DFT results

Calculations on V_Si near the fully strained Si0.5Ge0.5/Si(001) heterointerface (Si side of interface 1, 0.7 Å in, 1×Ge + 3×Si bonding) with TASK (remark: one site in one model; one charge is only metastable; the same calculation in HSE06 missed its lab check) yield a transition level above valence band of Si0.5Ge0.5 (+2/+1) of -0.50 eV.
With TASK on r2SCAN geometries, we obtain for crystalline InGaZnO4 (R3m) containing 7.7×10²⁰ cm⁻³ of substitutional Lu on 6.25% of the Zn positions (Ga and Zn on separate crystal planes, periodically arranged neutral dopants, cell fixed to the undoped r2SCAN one, spin-orbit interaction omitted) (remark: not checked against measurements) a Fermi level above the conduction band edge of 0.911 eV.
With transition-state theory on optB88-vdW//r2SCAN+rVV10, we obtain for MoO2Cl2 adsorbed on a full inhibitor layer of pinacolborane (bound by HBpin + H* → BC6H12O2* + H2; 2.8 per nm²), less one molecule per cell, on a-SiO2 with a surface OH coverage of 4.1 per nm² (1.45 nm² supercell) (remark: not checked against measurements; one patch of a glass that a learned potential made; the slab has a lower form; with estimated vibrations) a Arrhenius activation energy of molecular desorption (400 °C) of 0.63 eV, a log10 of the rate constant of molecular desorption in s⁻¹ (250 °C) of 10.3, a log10 of the rate constant of molecular desorption in s⁻¹ (400 °C) of 11.7 and a log10 of the rate constant of molecular desorption in s⁻¹ (550 °C) of 12.5.
Calculations on cleavage of free CoF2(OH)⁺ into CoF(OH) and F with the charge retained on the F fragment with ωB97M-V//ωB97X-D3(BJ) (remark: not checked against measurements; a ground state's spin is unsure) yield a dissociation energy at 0 K of 8.89 eV.